amorphous multicomponent oxide with In, Ga and Zn cations in a mole ratio of 1:1:2, O atom (bonded to 2 In and 2 Zn; 2.85 Å from the defect) at interstitial H (charge -1; as a hydroxyl; nearest metals Zn at 2.5 Å, Zn at 2.6 Å, Ga at 2.9 Å, In at 3.4 Å and Ga at 3.5 Å) by LAK on r2SCAN geometries (remark: such values missed their lab check; a learned potential made the glass; metals trap two of the electrons, and in HSE06 such forms are almost never as stable as charge +1) -> ¹⁷O quadrupole coupling constant (C_Q) 1.58 MHz
t-Hf$_{0.5}$Zr$_{0.5}$O$_2$ (100) slab in vacuum (P42/nmc, 8 cation layers), hkl relative to a 3.6 Å × 3.6 Å × 5.2 Å cell, alternating Hf and Zr cation planes, each surface covered with 3 H$_2$O per 37 Å² cell by r2SCAN+rVV10 (remark: not checked against measurements; it may have no barrier to the lower form; some molecules are loosely bound and turn easily; sensitive to the arrangement of H; only metastable; the k-mesh can miss a band edge) -> χ (bulk CBM, two-surface average) 1.83 eV
a single Mo adatom on Cu(111) with Ru in a quarter of its top layer by RPBE (remark: not checked against measurements; the adatom is metastable, as it's lower once it enters or rearranges the surface; it may sink or react before it hops; the slab's magnetism may be an artefact; the added element's arrangement is assumed) -> E$_a$ for hopping along the fast-diffusion direction 0.975 eV, activation barrier for atomic exchange between the adatom and the surface layer 0.956 eV
O vacancy with added 2 H near the interface of orthorhombic Hf0.5Zr0.5O2(100) on amorphous SiO2, in o-Hf$_{0.5}$Zr$_{0.5}$O$_2$, 0.7 Å away from interface 1 by HSE06 (remark: one site in one model; the passivant doesn't stay bonded at the defect; its depth differs with its charge) -> M$_{tot}$ (spin) for charge state +4 0.00 Bohr magnetons